Computed values

tetragonal intermetallic Mn2FePdNi4 [P-4m2, tetragonal], (1+1) SL; revPBE; density of states within about 0.4 eV of the Fermi energy 1.090 states/eV per atom; spin polarization around the Fermi energy -10.34 %; maximum atom-resolved spin moment 3.120 μB